orthorhombic Zr₂I₅Cl (Amm2) by rVV10 → incompressibility 15 GPa
orthorhombic Al₆Fe (Cmcm), As atom occupying an Al lattice site (As_Al) (site 3 of 3), 1 in 24 by PET-OMat-S (machine-learned potential) → substitution energy 0.9 eV
orthorhombic InRh₂P (Pmmn) by PET-OMAD-S (machine-learned potential) (remark: without LO-TO splitting) → maximum zone-center phonon frequency (no LO-TO splitting) 409 1/cm
tetragonal Ru₅NbTi₄ (P4/mmm) by MACE-MPA-0 (machine-learned potential) → second-order elastic constant C44 66.94 GPa, Poisson's ratio νH in the Hill approximation 0.341, longitudinal acoustic velocity (polycrystalline average) 6.081 km s⁻¹, transverse acoustic velocity vT in polycrystalline form 2.986 km s⁻¹, θD from elastic constants 406.1 K
orthorhombic CoZr₃ (Cmcm) by HSE12s → DOS near EF (about ±0.4 eV) 0.960 states/eV per atom
tetragonal ZrThN₂I₂ (P4mm) by TASK → electron effective mass 2.09 m_0
tetragonal Zn₂Cu₄Y (I4/mmm) by PBEsol → DOS near EF (about ±0.2 eV) 0.467 states/eV per atom
Mo2SSeTe2 (C2/m), sheet, 1 layer by evGW0@r²SCAN → computed smallest direct gap 2.315 eV
monoclinic Ga₆N₃P₂As (Pm) by HSE06 → DOS near EF (about ±0.4 eV) 0.014 states/eV per atom
triclinic HgHI (P1) by PBEsol+D3 (remark: doubtful: it includes the strain energy of another functional's geometry) → formation energy per atom -0.3 eV per atom
monoclinic Sn₃Ag₇Pd₅Sb (Pm), Zn atom occupying an Ag lattice site (Zn_Ag) (site 6 of 7), 1 in 14 by r2SCAN → unit-cell parameter a 5.875 Å, b-axis length 4.683 Å, c lattice constant 10.21 Å, mean dopant–neighbour distance over the 12 closest atoms 2.878 Å, relative change in volume per atom -0.279 %
orthorhombic MoW₂Nb₂ (Fmm2), (010) face, 6.8 Å film by PET-OMAD-S (machine-learned potential) → E_surf 2.9 J/m²
tetragonal Al₄CuAg₃La₂ (P4̄m2) by r2SCAN → DOS near EF (about ±0.4 eV) 0.590 states/eV per atom
rhombohedral SnS₂ (R3̄m) by r²SCAN+D3(BJ) → unit-cell parameter a 3.660 Å, c lattice constant 53.57 Å [expt.: a = 3.64, c = 53 Å (rhombohedral R-3m)]
tetragonal In₂SbBi (I4̄2d) by HSE06 (remark: doubtful: it includes the strain energy of another functional's geometry) → formation energy per atom -0.1 eV per atom
CsPbI2Cl (Pmn21) by PBEsol → formation energy per atom -1.3 eV per atom
V3Si4Ge2 (C2) by PET-MAD-S 1.6 (machine-learned potential) → transverse acoustic velocity vT in polycrystalline form 4.845 km s⁻¹, θD from elastic constants 675.1 K
Al4As3Sb (Amm2), Sn substituting for Sb, 1 in 4 by r2SCAN (remark: doubtful) → substitution energy 1.4 eV
hexagonal Au₂Sb (P6₃/mmc), (0001) face, 12.8 Å film by r²SCAN+SOC → DOS near EF (about ±0.2 eV) 0.442 states/eV per atom
Mg2SnSiAs4 (I-4), (100) surface, 12.0 Å film by HISS → computed smallest direct gap 1.667 eV
monoclinic In₇VSe₈ (Cm), far pair by r²SCAN+D3(BJ) → net μ_spin per cell 4 Bohr magnetons, largest single-site spin moment (m_max) 1.945 Bohr magnetons, pair interaction energy E_int (negative values indicate attraction) -0.066 eV
orthorhombic Al₃Cu₂CoZrSc₂ (Amm2), neutral Zr vacancy defect (Vac_Zr), 36-atom cell by r²SCAN+rVV10 → DOS near EF (about ±0.4 eV) 0.771 states/eV per atom
HgZn4S3Se2 (Imm2), (100) surface, 7.9 Å film by HISS+SOC → electron affinity 3.8 eV
NaLiH2S2 (C2), neutral Li-on-Na antisite, 24-atom cell by HISS → computed largest Eg near the Fermi energy 5.050 eV, computed energy gap between occupied and unoccupied states 5.050 eV